First-principles data

crystal & case & theory & remark & switching barrier E$_{b}$ [meV per formula unit] & end-point energy difference of the switching path (final minus initial) at fixed dopant arrangement [meV per formula unit] & spontaneous polarization P$_{s}$ (half the switched charge along c) [μC/cm2] \\
\hline
polar orthorhombic (Pca21) ZrO2 with Nd on 6.25% of the cation sites and compensating vacancies on 1.56% of the O sites & (111) film at 0% biaxial strain, one quasi-random Zr30Nd2O63 cell, uniform polarization reversal with the polar and spacer layers swapping roles & LDA & not checked against measurements & 28.8 & 22.3 & 48.5 \\